Calculated properties

2H-SiC [P63mc], +3% shear strain between [1-100] and [0001]; B3LYP; theoretical band gap 3.9 eV [experiment: unstrained SiC (2H, P63mc): band gap 3.2 eV]
BeCd$_2$Se$_3$ [P3m1, #156]; HLE17; theoretical band gap 1.8 eV